First-principles data

| Compound | Space group | Functional | Energy of mixing from LaHCl2 and LaFCl2 in the R3m structure [meV/atom] |
|---|---|---|---|
| La3H2FCl6 | No. 8 | vdW-DF2 | 1.039 |